Relaxed structures from a DFT study of Ca on Y's site next to N on O's site in Y2O3 (Ia-3)

They can include metastable forms, forms that only their symmetry keeps from distorting, and reference structures, such as a clean host or a free molecule. Many lattices were held, and may come from another functional. Learned potentials proposed many of the starting structures, and made any amorphous part.

A supercell with the defect (1 Ca, 1 N, 47 O and 31 Y atoms, charge +2, net moment 2 μB), relaxed in r2SCAN:
80
Lattice="0 10.6089 0 0 0 -10.6089 -10.6089 0 0" pbc="T T T"
Y -0.001 0.003 -10.588
Y -2.613 2.342 -10.592
Y -7.966 2.995 -10.598
Y -5.307 5.328 -10.571
Y -0.01 5.294 -10.607
Y -2.638 7.614 -10.606
Y -5.186 0.069 -10.484
Y -8.055 8.214 -10.516
O -3.826 3.935 -9.556
O -1.517 9.232 -9.571
O -6.768 1.378 -9.536
O -9.123 6.662 -9.546
O -6.362 9.121 -9.337
O -1.048 1.487 -9.227
O -9.568 3.816 -9.227
O -4.25 6.809 -9.241
O -3.916 1.066 -9.067
O -6.68 4.272 -9.097
O -1.384 6.347 -9.118
O -9.249 9.538 -9.07
Y -5.312 2.686 -8.266
Y -0.032 7.944 -8.272
Y -7.632 0 -7.956
Y -8.309 5.303 -7.955
Y -2.987 5.305 -7.955
Y -2.275 10.607 -7.957
Y -0.032 2.663 -7.64
Y -5.312 7.924 -7.646
O -9.249 1.069 -6.84
O -1.383 4.261 -6.795
O -6.68 6.338 -6.817
O -3.916 9.544 -6.847
O -4.25 3.8 -6.671
O -9.569 6.792 -6.685
O -1.051 9.118 -6.686
O -6.362 1.487 -6.577
O -9.122 3.944 -6.364
O -3.826 6.674 -6.355
O -6.767 9.232 -6.375
O -1.518 1.376 -6.346
Y -8.055 2.391 -5.392
Y -5.185 10.543 -5.428
Y -2.638 2.992 -5.306
Y -5.308 5.281 -5.342
Y -0.009 5.313 -5.306
Y -7.967 7.615 -5.315
Y -2.614 8.267 -5.319
Y -0.004 10.604 -5.325
O -1.477 6.684 -4.262
O -9.175 9.191 -4.341
O -3.894 1.393 -4.236
O -6.765 3.777 -4.2
O -9.534 1.56 -3.983
O -6.33 6.74 -3.955
O -4.221 9.089 -3.975
O -1.039 3.808 -3.928
O -3.904 4.301 -3.8
O -9.214 6.326 -3.821
O -1.371 9.574 -3.8
O -6.405 0.507 -3.208
Y -10.592 7.941 -3.005
Y -5.171 2.79 -2.905
Ca -8.666 0.003 -2.656
Y -2.994 -0.001 -2.651
Y -7.612 5.305 -2.652
Y -2.251 5.304 -2.653
Y -5.169 7.817 -2.402
Y -10.594 2.667 -2.297
N -6.278 10.278 -2.268
O -1.371 1.032 -1.501
O -9.214 4.284 -1.483
O -3.902 6.308 -1.505
O -1.038 6.799 -1.375
O -4.22 1.525 -1.329
O -6.33 3.871 -1.35
O -9.523 9.047 -1.322
O -6.762 6.836 -1.105
O -3.901 9.213 -1.062
O -9.173 1.418 -0.965
O -1.478 3.924 -1.043

A supercell with the defect (1 Ca, 1 N, 47 O and 31 Y atoms, charge +2, net moment 2 μB), relaxed in HSE06:
80
Lattice="0 10.6089 0 0 0 -10.6089 -10.6089 0 0" pbc="T T T"
Y -0.004 0.005 -10.584
Y -2.612 2.341 -10.595
Y -7.967 2.998 -10.599
Y -5.305 5.328 -10.57
Y -0.008 5.295 -10.606
Y -2.636 7.612 -10.604
Y -5.179 0.073 -10.479
Y -8.06 8.215 -10.509
O -3.827 3.936 -9.556
O -1.514 9.232 -9.567
O -6.759 1.379 -9.537
O -9.126 6.663 -9.543
O -6.364 9.127 -9.333
O -1.052 1.487 -9.227
O -9.564 3.819 -9.228
O -4.248 6.805 -9.239
O -3.913 1.067 -9.068
O -6.679 4.27 -9.099
O -1.383 6.35 -9.119
O -9.247 9.536 -9.068
Y -5.31 2.688 -8.27
Y -0.032 7.945 -8.271
Y -7.625 0 -7.956
Y -2.272 -0.001 -7.957
Y -8.31 5.303 -7.956
Y -2.988 5.304 -7.956
Y -0.031 2.662 -7.641
Y -5.31 7.922 -7.642
O -9.247 1.071 -6.842
O -1.382 4.258 -6.794
O -6.679 6.338 -6.815
O -3.913 9.543 -6.846
O -4.248 3.802 -6.672
O -9.565 6.788 -6.685
O -1.053 9.12 -6.686
O -6.364 1.482 -6.581
O -9.125 3.944 -6.368
O -3.827 6.673 -6.357
O -6.758 9.231 -6.374
O -1.515 1.376 -6.348
Y -8.06 2.392 -5.4
Y -5.179 10.539 -5.434
Y -2.636 2.994 -5.308
Y -5.305 5.28 -5.343
Y -0.008 5.312 -5.306
Y -7.968 7.611 -5.314
Y -2.612 8.268 -5.317
Y -0.006 10.602 -5.329
O -1.471 6.684 -4.26
O -9.187 9.184 -4.343
O -3.898 1.392 -4.235
O -6.759 3.768 -4.201
O -9.536 1.566 -3.989
O -6.331 6.731 -3.952
O -4.221 9.086 -3.976
O -1.043 3.814 -3.928
O -3.901 4.298 -3.8
O -9.212 6.326 -3.824
O -1.373 9.573 -3.802
O -6.41 0.502 -3.195
Y -10.594 7.938 -3.008
Y -5.165 2.797 -2.906
Ca -8.689 0.003 -2.655
Y -2.997 -0.001 -2.651
Y -7.608 5.304 -2.652
Y -2.248 5.304 -2.652
Y -5.164 7.811 -2.4
Y -10.596 2.671 -2.295
N -6.301 10.28 -2.268
O -1.373 1.034 -1.5
O -9.212 4.283 -1.48
O -3.9 6.311 -1.504
O -6.331 3.879 -1.352
O -1.043 6.795 -1.375
O -4.219 1.527 -1.328
O -9.526 9.044 -1.316
O -6.758 6.845 -1.104
O -3.905 9.214 -1.064
O -9.186 1.425 -0.962
O -1.472 3.925 -1.043

A supercell with the defect (1 Ca, 1 N, 47 O and 31 Y atoms, charge +2, net moment 2 μB), relaxed in PBEsol:
80
Lattice="0 10.6089 0 0 0 -10.6089 -10.6089 0 0" pbc="T T T"
Y -0.003 0.005 -10.589
Y -2.614 2.338 -10.595
Y -7.97 3.001 -10.598
Y -5.309 5.326 -10.572
Y -2.636 7.609 -10.603
Y -5.188 0.072 -10.487
Y -8.06 8.217 -10.514
O -3.834 3.934 -9.554
O -1.51 9.229 -9.565
O -6.761 1.382 -9.531
O -9.133 6.667 -9.543
O -6.367 9.127 -9.334
O -1.054 1.483 -9.227
O -9.567 3.824 -9.227
O -4.249 6.8 -9.24
O -3.914 1.07 -9.076
O -6.683 4.271 -9.103
O -1.386 6.35 -9.123
O -9.248 9.536 -9.074
Y -5.313 2.688 -8.272
Y -0.034 7.947 -8.276
Y -7.626 0.001 -7.956
Y -2.271 0 -7.958
Y -8.315 5.305 -7.957
Y -2.995 5.305 -7.956
Y -0.035 2.663 -7.638
Y -5.314 7.922 -7.642
O -9.249 1.075 -6.839
O -1.387 4.258 -6.79
O -6.683 6.339 -6.811
O -3.914 9.542 -6.841
O -4.249 3.808 -6.673
O -9.567 6.786 -6.686
O -1.054 9.126 -6.687
O -6.368 1.483 -6.578
O -9.134 3.944 -6.372
O -3.834 6.677 -6.359
O -6.76 9.229 -6.379
O -1.511 1.379 -6.349
Y -8.062 2.395 -5.401
Y -5.183 10.538 -5.432
Y -2.638 2.998 -5.309
Y -5.308 5.285 -5.342
Y -0.012 5.315 -5.306
Y -7.971 7.608 -5.315
Y -2.613 8.273 -5.318
Y -0.004 10.604 -5.324
O -1.471 6.687 -4.26
O -9.186 9.185 -4.338
O -3.902 1.395 -4.234
O -6.758 3.778 -4.199
O -9.527 1.556 -3.984
O -6.334 6.737 -3.952
O -4.217 9.091 -3.975
O -1.044 3.816 -3.928
O -3.901 4.3 -3.804
O -9.214 6.328 -3.828
O -1.376 9.573 -3.809
O -6.381 0.475 -3.183
Y -10.594 7.943 -3.011
Y -5.165 2.798 -2.91
Ca -8.655 0 -2.652
Y -3.002 0 -2.651
Y -7.607 5.305 -2.652
Y -2.246 5.306 -2.652
Y -5.169 7.818 -2.395
Y -10.594 2.666 -2.294
N -6.265 10.258 -2.228
O -1.375 1.036 -1.496
O -9.214 4.282 -1.477
O -3.901 6.312 -1.501
O -6.335 3.874 -1.352
O -1.043 6.793 -1.376
O -4.216 1.522 -1.331
O -9.527 9.052 -1.32
O -6.759 6.832 -1.106
O -3.895 9.213 -1.063
O -9.185 1.424 -0.967
O -1.471 3.923 -1.045
Y -0.011 5.295 0.001

A supercell with the defect (1 Ca, 1 N, 47 O and 31 Y atoms, charge +2, net moment 2 μB), relaxed in RPBE:
80
Lattice="0 10.6089 0 0 0 -10.6089 -10.6089 0 0" pbc="T T T"
Y -0.001 0.004 -10.589
Y -2.614 2.345 -10.593
Y -7.967 2.993 -10.598
Y -5.311 5.328 -10.57
Y -2.637 7.616 -10.606
Y -5.187 0.069 -10.484
Y -8.051 8.219 -10.523
O -3.823 3.938 -9.562
O -9.114 6.662 -9.554
O -1.522 9.235 -9.576
O -6.774 1.375 -9.539
O -6.356 9.113 -9.343
O -1.046 1.495 -9.23
O -9.572 3.812 -9.23
O -4.253 6.814 -9.245
O -3.919 1.064 -9.06
O -6.678 4.276 -9.09
O -1.38 6.344 -9.112
O -9.249 9.543 -9.064
Y -5.315 2.686 -8.265
Y -0.03 7.945 -8.273
Y -7.632 0.001 -7.956
Y -2.273 0 -7.958
Y -8.309 5.305 -7.957
Y -2.988 5.305 -7.957
Y -0.031 2.663 -7.64
Y -5.315 7.924 -7.65
O -3.918 9.547 -6.859
O -9.249 1.067 -6.847
O -1.38 4.265 -6.801
O -6.678 6.334 -6.825
O -4.253 3.794 -6.668
O -9.572 6.797 -6.683
O -1.046 9.114 -6.685
O -6.356 1.497 -6.57
O -9.115 3.947 -6.36
O -3.823 6.672 -6.353
O -6.772 9.237 -6.372
O -1.523 1.373 -6.339
Y -8.053 2.391 -5.39
Y -5.182 10.543 -5.435
Y -2.638 2.992 -5.306
Y -5.311 5.282 -5.344
Y -0.009 5.313 -5.306
Y -7.967 7.616 -5.315
Y -2.613 8.265 -5.321
Y -0.002 10.604 -5.324
O -1.482 6.682 -4.267
O -9.167 9.193 -4.346
O -3.89 1.392 -4.24
O -6.768 3.777 -4.198
O -9.533 1.567 -3.983
O -6.33 6.75 -3.959
O -4.223 9.08 -3.982
O -1.037 3.802 -3.931
O -3.906 4.308 -3.794
O -9.217 6.321 -3.816
O -1.368 9.58 -3.795
O -6.4 0.488 -3.191
Y -10.592 7.942 -3.007
Y -5.168 2.796 -2.905
Ca -8.664 -0.001 -2.652
Y -2.994 0 -2.652
Y -7.612 5.305 -2.653
Y -2.251 5.306 -2.653
Y -5.173 7.82 -2.401
Y -10.593 2.667 -2.298
N -6.285 10.256 -2.238
O -1.367 1.028 -1.509
O -9.217 4.288 -1.489
O -3.907 6.304 -1.512
O -1.037 6.807 -1.374
O -4.222 1.534 -1.325
O -6.329 3.861 -1.346
O -9.53 9.041 -1.321
O -6.769 6.834 -1.107
O -3.888 9.216 -1.06
O -9.166 1.416 -0.959
O -1.482 3.928 -1.038
Y -0.009 5.296 0.001
